Calculated properties

We ran r²SCAN on hydrogen impurity at the CSL Σ5 (310)[001] symmetric tilt boundary in fcc copper (0.81 nm² per solute atom) (remark: only its sign was checked against measurements) and found that its Rice-Wang change in work of separation per solute atom, solute at its most stable site on either fracture surface (negative if embrittling) is -0.49 eV and its change in work of separation per area, solute in the most favourable surface site on either side of the fracture is -0.10 J/m2. When Sn solute at the Σ17 (530)[001] symmetrical tilt GB in bcc Mo (0.87 nm² per solute atom) is calculated with GGA-PBEsol (remark: only its sign in r2SCAN was checked against measurements), the solute-induced change in the work of separation per solute atom in the Rice-Wang model, solute staying where cleavage leaves it (negative = embrittling) is -1.39 eV. We ran RPBE on Al at the Σ5 (310)[001] symmetric tilt grain boundary in fcc Rh (one solute atom per 0.91 nm²) (remark: only its sign in r2SCAN was checked against measurements) and found that its solute-induced change in the work of separation per solute atom in the Rice-Wang model, solute staying where cleavage leaves it (negative = embrittling) is 0.14 eV. We ran r²SCAN on P solute at the (20-21)[1-210] symmetrical tilt grain boundary in hcp Ru (0.72 nm² per solute atom) (remark: only its sign was checked against measurements; the host has moments that may be an artifact) and found that its Rice-Wang change in work of separation per solute atom, solute at its most stable site on either fracture surface (negative if embrittling) is -1.84 eV and its change in work of separation per area, solute in the most favourable surface site on either side of the fracture is -0.41 J/m2. When Zn at the coincidence interface of Cu(111) with N-terminated TiN(111) (one solute atom per 0.66 nm², matched at 4:3 surface cells, rotated by 30°, TiN strained by -2.4% and -2.4%) is calculated with RPBE (remark: the same calculation in r2SCAN missed its lab check; an idealized interface, with no sites tried inside the TiN), the change in Griffith work of interfacial separation per solute atom (Rice-Wang, negative if embrittling), solute on the TiN fracture surface is -0.07 eV. When S at the Cu(111)‖3C-SiC(111) coincidence interface, SiC being Si-terminated (A = 0.72 nm² per solute, coincidence lattice of 13:9 surface meshes, azimuthal rotation 13.9°, SiC strained by -1.4% and -1.4%) is calculated with RPBE (remark: the same calculation in r2SCAN missed its lab check; an idealized interface, with no sites tried inside the SiC; the conductor would break within itself first; includes a transfer of charge that parted faces wouldn't have), the change in Griffith work of interfacial separation per solute atom (Rice-Wang, negative if embrittling), solute on the SiC fracture surface is -2.13 eV. We ran r²SCAN on Cu replacing Si at the Σ11 (113)[1-10] STGB in fluorite-structure CoSi2 (0.94 nm² per solute atom) (remark: not checked against measurements; the host has moments that may be an artifact; the fracture surfaces are metastable) and found that its Rice-Wang change in work of separation per solute atom, solute at its most stable site on either fracture surface (negative if embrittling) is -0.27 eV, its change in work of separation per area, solute in the most favourable surface site on either side of the fracture is -0.05 J/m2 and its E_seg^FS (substitutional in bulk CoSi2 → lowest-energy site on either fracture surface, negative = bound) is -1.54 eV.